Computed values

## YZnPSe (R-3m)
LDA results
reciprocal of the direction-averaged inverse hole effective mass: 0.695 m0

## C2H6N10S2 (P-1), at 3 GPa
PET-OMat-S+D3(BJ) (machine-learned potential) results
cell volume per atom: 9 A^3/atom

## FeTi2Te4 (iron titanium telluride) (C2/m, #12)
r²SCAN results
crystallographic density Dx: 7.046 g/cc
mean NN distance: 2.647 Å
lattice parameter a: 13.89 Å
unit-cell parameter b: 3.846 Å
unit-cell parameter c: 6.573 Å
β (conventional cell): 117.3 degrees

## W-Cu compound WCu5 (Amm2, #38)
GGA-PBEsol results
cell volume per atom: 12 A^3/atom

## Co-Pt-In compound Co4Pt5In (P4/mmm, #123)
LDA (VWN) results
near-Fermi-level density of states (DOS, window half-width ≈ 0.2 eV): 1.139 states/eV per atom
spin polarization near the Fermi level: -61.07 %
highest spin moment of any atom: 1.854 μB

## Pu2O2Se (P-3m1, #164)
TASK results
remark: doubtful
near-Fermi-level density of states (DOS, window half-width ≈ 0.2 eV): 1.292 states/eV per atom
spin polarization near the Fermi level: 100 %

## Sc3GaO (scandium gallium oxide) (Pmmm, #47)
GGA-PBEsol results
remark: without LO-TO splitting
top zone-centre optical mode: 531 cm⁻¹

## Co-Ag-Bi compound CoAgBi6 (R-3, #148)
PET-OMat-S (machine-learned potential) results
remark: without LO-TO splitting
top zone-centre optical mode: 186 cm⁻¹

## Hf3WCo2Ge3 (hafnium tungsten cobalt germanide) (Amm2, #38)
HSE12s+SOC results
near-Fermi-level density of states (DOS, window half-width ≈ 0.2 eV): 0.255 states/eV per atom

## TiNbMo2O6 (titanium niobium molybdenum oxide) (R3, #146)
r²SCAN results
remark: doubtful
ΔHf: -2.3 eV/atom

## CrTiNbN3 (chromium titanium niobium nitride) (P3m1, #156)
SevenNet-0 (machine-learned potential) results
K0: 165 GPa

## Sr (Im-3m, #229), +1.5% biaxial strain in (111), no Poisson relaxation
PET-OMAD-S (machine-learned potential) results
E_strain: 2.449 meV per atom
⟨σ∥⟩ (tension positive): 0.498 GPa

## MoP (P63/mmc), +2% biaxial strain in the (0001) plane, other dimensions held
GGA-PBEsol results
near-Fermi-level density of states (DOS, window half-width ≈ 0.2 eV): 0.432 states/eV per atom
avg. Fermi velocity vF: 5.831 10⁵ m/s
E_strain: 15.73 meV per atom
⟨σ∥⟩ (tension positive): 8.776 GPa

## Cd4OS3 (Pmn2_1, #31), under uniaxial strain of +1.5% in the [100] direction
r²SCAN results
cell volume per atom: 23 A^3/atom

## Mg2Ca2SiGe (Pmc2_1, #26)
HSE results
strong-absorption onset (α = 10 μm⁻¹): 1.681 eV
optical reflectivity at a wavelength of 589 nm: 51.33 %
n(589 nm): 5.254
extinction coefficient at 589 nm: 2.017
n(193 nm): 0.933
extinction coefficient at 193 nm: 1.993

## CaRh2O6 (calcium rhodium oxide) (P-31m, #162), at the lattice parameters of SrRh2O6
GGA-PBEsol results
net spin moment: 0.2 μB per atom

## GeSn6C (Amm2, #38)
LDA results
cell volume per atom: 27 A^3/atom

## Mn3AlB4 (Pmmm)
LDA results
ΔHf: -0.4 eV/atom

## Se (C2/c, #15), under biaxial strain of +0.5% in the (001) plane
HSE06+D3(BJ) results
computed band-gap energy: 1.8 eV
measured: unstrained Se (P3121): band gap = 1.8 eV (298 K)

## PtNiF2 (platinum nickel fluoride) (R-3m, #166), +3.6% biaxial strain in (0001), no Poisson relaxation
rev-vdW-DF2 results
near-Fermi-level density of states (DOS, window half-width ≈ 0.2 eV): 0.864 states/eV per atom
avg. Fermi velocity vF: 2.287 10⁵ m/s
spin polarization near the Fermi level: -5.72 %
highest spin moment of any atom: 1.618 μB
E_strain: 20.61 meV per atom
⟨σ∥⟩ (tension positive): 6.290 GPa

## ScInGaAlSe6 (R3)
GGA-PBEsol results
remark: without LO-TO splitting
top zone-centre optical mode: 331 cm⁻¹

## Al2In3PSb4 (C2, #5)
AM05 results
reciprocal of the direction-averaged inverse hole effective mass: 0.080 m0

## Hg4STe3 (P-43m, #215)
Stillinger-Weber (force field) results
vL (polycrystal): 2.915 km/s
vt (polycrystal): 1.405 km/s
Debye temperature ΘD from the average sound velocity: 149.1 K

## PtVSe3Te (Cm, #8), under biaxial strain of +3% in the (100) plane
r2SCAN+D3(BJ) results
net spin moment: 0.2 μB per atom

## Ta2PtS4Se2 (C2/m, #12), P = 1.5 GPa
LDA results
near-Fermi-level density of states (DOS, window half-width ≈ 0.2 eV): 0.152 states/eV per atom

## Ge3AsO4F3 (P1, #1)
evGW@r2SCAN results
computed minimum direct band gap: 7.205 eV

## Pb3Mg3Se5Te (P3m1, #156)
PET-OMat-S+D3(BJ) (machine-learned potential) results
cell volume per atom: 33 A^3/atom

## ZnCd4SeTe4 (R3m, #160)
r²SCAN results
computed band-gap energy: 0.9 eV

## Co-Cu-Al compound CoCuAl4 (C2/m, #12)
HSE results
remark: doubtful: it includes the strain energy of another functional's geometry
ΔHf: -0.1 eV/atom

## RuSe4 (ruthenium selenide) (C2/m, #12), under biaxial strain of +3% in the (001) plane
LDA results
near-Fermi-level density of states (DOS, window half-width ≈ 0.2 eV): 0.309 states/eV per atom

## Ti-Mn-Al compound TiMn2Al (P4/mmm, #123)
LDA results
near-Fermi-level density of states (DOS, window half-width ≈ 0.2 eV): 0.669 states/eV per atom
avg. Fermi velocity vF: 2.259 10⁵ m/s
spin polarization near the Fermi level: -53.30 %
highest spin moment of any atom: 1.579 μB

## Sr4Te3 (strontium telluride) (R-3m, #166)
HSE results
cell volume per atom: 41 A^3/atom